Calculated properties

According to SCAN, Zr3TiO6Se2 in Pm (external pressure of 6 GPa) has a hole eff. mass (directional harmonic avg.) of 0.592 m_0.

According to r²SCAN, AlNbO4 in Pbcn (-1.2% biaxial strain in the (001) plane) (remark: doubtful) has a hole eff. mass (directional harmonic avg.) of 1.491 m_0.

According to LDA, GeSi7 in R3m (+2% isotropic strain within the (0001) plane) has a hole eff. mass (directional harmonic avg.) of 0.215 m_0, a strain energy per atom of 10.82 meV atom⁻¹ and an average in-plane stress (tensile positive) of 4.133 GPa.

At the PBEsol+D3 level, Li6MgF8 in Fm-3m (+2% biaxial strain in the (110) plane, other dimensions held) (remark: doubtful) shows a hole eff. mass (directional harmonic avg.) of 3.323 m_0.

According to rev-vdW-DF2, WMo3Te8 in Imm2 (remark: doubtful) has a hole eff. mass (directional harmonic avg.) of 1.507 m_0.

At the GGA-PBE level, MgPb4S3Se2 in Cm shows a hole eff. mass (directional harmonic avg.) of 0.225 m_0.

According to LDA, InGe2TaO6 in Fm-3m (remark: doubtful) has a hole eff. mass (directional harmonic avg.) of 1.512 m_0.

At the GLLB-SC level, Cd3Zn3STe5 in Cm (-0.5% isotropic strain within the (001) plane) shows a hole eff. mass (directional harmonic avg.) of 0.257 m_0.